Computed values

DFT-r2SCAN predicts that a neutral Si-on-Ni antisite (Si_{Ni}) (4-fold site) in La₂RuNi₃Si₄ in P4̄m2 (30-atom cell) has a D(E) averaged from about 0.4 eV below to about 0.4 eV above E_F of 0.486 states/eV per atom.
DFT-HSE06 gives Pt5ZnAl2 in Cmmm a D(E) averaged from about 0.4 eV below to about 0.4 eV above E_F of 0.146 states/eV per atom.
DFT-r2SCAN predicts that a Be dopant on a Sn site (Be_{Sn}) in Mn₃Sn in P6₃/mmc (1 in 6) has a D(E) averaged from about 0.4 eV below to about 0.4 eV above E_F of 0.747 states/eV per atom, a spin polarization near E_F of -49.62 %, a net μ_spin per cell of 67.35 μB and a maximum local spin moment of 3.856 μB.
DFT-PBEsol predicts that Ti substituting for Sc (9-fold site) in Sc5Si2Sb in Fmmm (1 in 20) has a D(E) averaged from about 0.4 eV below to about 0.4 eV above E_F of 1.146 states/eV per atom, a spin polarization near E_F of 7.41 %, a net μ_spin per cell of 7.501 μB and a maximum local spin moment of 0.666 μB.
vdW-DF-C09 predicts that CaY6Se8 in Fm-3m (remark: doubtful) has a D(E) averaged from about 0.4 eV below to about 0.4 eV above E_F of 0.413 states/eV per atom.
r2SCAN+SOC gives ScAg₂Sb in P4/mmm a D(E) averaged from about 0.4 eV below to about 0.4 eV above E_F of 0.281 states/eV per atom.
MS-PBEl gives a neutral Nb-on-Ta antisite (Nb_{Ta}) in Ta₂NbSb in P4₂/mmc (32-atom cell) a D(E) averaged from about 0.4 eV below to about 0.4 eV above E_F of 0.570 states/eV per atom.
optB88-vdW predicts that a neutral Pt vacancy (site 1 of 3) in Ca2Pt4AuSn3 in P-4m2 (30-atom cell) has a D(E) averaged from about 0.4 eV below to about 0.4 eV above E_F of 0.464 states/eV per atom.
HSE12s predicts that Y₃NiTe in P2₁/m has a D(E) averaged from about 0.4 eV below to about 0.4 eV above E_F of 0.705 states/eV per atom.
DFT-PBEsol predicts that a Ru dopant on an Al site (Ru_{Al}) in Ti₅Al₂C₃ MAX phase (1 in 8) has a D(E) averaged from about 0.4 eV below to about 0.4 eV above E_F of 0.465 states/eV per atom.
vdW-DF2 gives Sc2Rh5CuB2 in P4/mbm a D(E) averaged from about 0.4 eV below to about 0.4 eV above E_F of 0.494 states/eV per atom.
DFT-r2SCAN gives MgTi₂Rh₃ in P4/mmm a D(E) averaged from about 0.4 eV below to about 0.4 eV above E_F of 0.737 states/eV per atom.
DFT-HSE06 gives a C dopant on a N site (C_{N}) (next to 3 Cr and 3 Ti) in CrTi₂ZrN₄ in R3m (1 in 16) a D(E) averaged from about 0.4 eV below to about 0.4 eV above E_F of 0.228 states/eV per atom, a spin polarization near E_F of -21.18 %, a net μ_spin per cell of 8.546 μB and a maximum local spin moment of 2.435 μB.
WC predicts that O substituting for N (next to 2 Nb and 4 W) in NbW2CN2 in Amm2 (25% O) has a D(E) averaged from about 0.4 eV below to about 0.4 eV above E_F of 0.398 states/eV per atom.
DFT-PBEsol gives Zr substituting for V in Sc2VAlO6 in R3 (1 in 4) a D(E) averaged from about 0.4 eV below to about 0.4 eV above E_F of 0.280 states/eV per atom, a spin polarization near E_F of 99.99 %, a net μ_spin per cell of 7 μB and a maximum local spin moment of 1.675 μB.
DFT-r2SCAN predicts that MoN in P6₃/mmc has a D(E) averaged from about 0.4 eV below to about 0.4 eV above E_F of 0.386 states/eV per atom.